crystal; space group; theory; remark; energy of mixing from InAlP2 and GaAlP2 in the R3m structure [meV/atom]
InGaAl2P4; R3m; GGA-PBEsol; doubtful: the cell and its end members may not have kept one structure; 8.564